Simulation summary

sodium manganese dioxide (NaMnO₂) [P2/c, #13] was studied in DFT-PBE, where its calculated largest energy gap near the Fermi level equals 1.529 eV and its calculated HOMO-LUMO energy gap ΔEHL equals 1.529 eV.